DFT results

zinc-blende GaAs (space group F-43m), vacancy of Ga next to interstitial H, charge 0, spin 1, about Cs symmetry, nucleus: As with 4 Ga at 2.45 to 2.47 Å, 4.06 Å from the atom with the most spin, mean of 2 alike; DD-PBE0 on HSE06 geometries (remark: the ground state is unsure; the isotropic part lacks core polarization); isotropic part of the ⁷⁵As hyperfine interaction 5.60 MHz; ⁷⁵As anisotropic hyperfine constant b (A∥ = a + 2b) 9.24 MHz